crystal & symmetry & method & formation energy from the elements [eV/atom] \\
\hline
LiAlSeBr2 & Cc & r2SCAN & -1.36 \\
Al3InO3N2 & #186 & r2SCAN & -2.12 \\
olivine-type SnCa2S4 & - & r2SCAN & -1.62 \\
FeCoMgO4 & #74 & r²SCAN+U & -1.87 \\
K4BaU3O12 & Im-3m & r2SCAN & -3.00 \\
Al2ZnC2 & #166 & r2SCAN & -0.02 \\
N2S3O5 & #8 & r²SCAN+D4 & -0.56 \\
Hg2NiPdS4 & P-1 & r²SCAN+rVV10 & -0.32 \\